high-temperature clinoenstatite (MgSiO₃), under uniaxial strain of +1% in the [100] direction, other dimensions fixed by RPBE -> calculated VBM–CBM gap 4.8 eV; vs measured: unstrained MgSiO3 (enstatite, Pbca): band gap 8.8 eV (300 K, normal-incidence specular reflectance)
ordered Hf₀.₂₅Zr₀.₅Ti₀.₂₅O₂ (#65) by mBJ -> calculated VBM–CBM gap 3.5 eV